First-principles data

EAM (force field) gives Ta4NiAl11 [C222] (+1% biaxial strain in the (001) plane) (remark: doubtful: it relaxed to a cell whose proportions differ from the given one's by over 8%) an energy difference ΔE with respect to the unstrained lattice of 1.812 meV per atom and an average in-plane normal stress (+ tensile, − compressive) of 1.646 GPa. MACE-MPA-0 (machine-learned potential) gives Fe2NiB3 [Cmcm] (-4.5% biaxial strain in the (001) plane) an energy difference ΔE with respect to the unstrained lattice of 32.58 meV per atom and an average in-plane normal stress (+ tensile, − compressive) of -16.25 GPa. PET-MAD-S 1.6+D3(BJ) (machine-learned potential) predicts that YAl4N5 [R-3m] (+2% biaxial strain in the (10-10) plane) has an energy difference ΔE with respect to the unstrained lattice of 11.20 meV per atom and an average in-plane normal stress (+ tensile, − compressive) of 9.299 GPa. PET-MAD-S 1.6 (machine-learned potential) predicts that Re [P6₃/mmc, hexagonal] (+1% strain applied along the [0001] axis) has an energy difference ΔE with respect to the unstrained lattice of 2.162 meV per atom and a σ (uniaxial, tension positive) of 4.721 GPa.